Simulation summary

When Ag(C3H4N2)2⁺ (aq) (linear, singlet, ligand bound by 2 ring N, protonated at ring N ×2; ligand, in any protonation state: pyrazole) is calculated with B3LYP-D4/C-PCM with 12 explicit outer waters, the avg. d(Ag–N_ring) is 2.106 Å, the number of H-bonds donated to outer-shell waters is 2 and the number of H-bonds accepted by the solute from the outer waters is 0.00.